(-111)-oriented monoclinic HfO2 with a hydroxylated surface holding 2.3 terminal OH, 2.3 bridged OH and 2.3 H2O per square nanometre, surface Hf atom (bonded to 7 O, and to F of the adsorbate; 2.4 Å below the adsorbate-free surface's top heavy atom) beside reacted XeF2 (split into Xe (with no bond to the surface) and 2 × F (on Hf)), at a coverage of 0.76/nm² by r2SCAN on r2SCAN+rVV10 geometries (remark: other products may be lower) -> Bader atomic charge q(Hf) in the electronic ground state 2.66 e, Q_Bader of Hf (final state, incl. core-hole charge) 2.80 e